First-principles data

Within DD-PBE0 on HSE06 geometries, the (V_O–F_O) defect complex in HfO2 in Pca21 (charge 0, spin 1/2, on the O site with 3 Hf at a mean 2.10 Å and the O site with 4 Hf at a mean 2.18 Å, about C1 symmetry, nucleus: Hf with 7 O at 2.04 to 2.27 Å, 3.49 Å from the atom with the most spin) (remark: hardly checked against measurements for such a metal; the electron may be partly the host's own; the orbital term is left out, and may be large; the isotropic part lacks core polarization) is found to have a ¹⁷⁷Hf Fermi contact hyperfine interaction of 9.57 MHz and a ¹⁷⁷Hf anisotropic hyperfine parameter b (A∥ = a + 2b) of 0.41 MHz.